Computed values

Compound	Space group	Case	Method	Remark	Result
Sr₂Ir₄AlGe₃	P4̄m2, tetragonal	neutral V(Ir) (site 1 of 3), 30 atoms/cell	HSE03	-	electronic density of states near the Fermi level (within about 0.4 eV) 0.416 states/eV per atom
TiIrGe	P63/mmc	Zr substituting for Ti, 1 in 12	PET-OMat-S (machine-learned potential)	-	substitution energy -0.15 eV
GaAlS₃	Cmc2₁, orthorhombic	2D form, N = 2 layers	rVV10	-	computed energy band gap 2.52 eV
(100)-oriented Ga₂AsSb surface	Pmn2₁, orthorhombic	6.2 Å thick	r2SCAN	-	E_vac − E_CBM 4.66 eV
GaAlBP₃	P3m1, trigonal	neutral Al(B), 54-atom supercell, elemental reference states	HSE06	-	defect formation energy -2.08 eV
(010)-oriented double perovskite La₂NiRuO₆ surface	-	5.6 Å thick	HISS	doubtful: the run may have ended in a false, metastable or unconverged electronic or spin state	highest spin moment of any atom 1.712 Bohr magnetons
Tl₂O₂ClBr	Pmm2, orthorhombic	2D form, number of layers: 1	HSE06+D3	-	energy of cleavage 0.16 J m-2
Mg₂InAl₃O₈	C2/m, monoclinic	neutral V(O) (next to 1 Al), 28-atom supercell, elemental reference states	SCAN	doubtful: it includes the strain energy of another functional's geometry	defect formation energy 5.71 eV
Zn₄Ge₄SiAs₇	P1, triclinic	dopants close together	r2SCAN	-	shortest Si–Si distance 3.797 Å
wurtzite AlN	P63mc	Nb substituting for Al, 1 in 24	r2SCAN	-	substitution energy 4.01 eV
Ti₂NbIn	Fm3̄m, cubic	Zr(Ti), sublattice concentration 1/16	r2SCAN	-	electronic density of states near the Fermi level (within about 0.4 eV) 0.923 states/eV per atom
ZnIr₂Se₄	I4₁/amd, tetragonal	P(Se), sublattice concentration 1/16	LDA	-	computed largest spacing between adjacent energy levels near the Fermi level 0.402 eV; computed energy gap between occupied and unoccupied states 0.000 eV